First-principles data

trigonal EuAlTeO6 in P312, #149 was studied in r²SCAN, where its field gradient Vzz (O) equals 10.1 ×10²¹ V/m², its field gradient's asymmetry (O) equals 0.49, its quadrupole coupling size (O) equals 6.25 MHz and its highest NQR line (O) equals 1.80 MHz.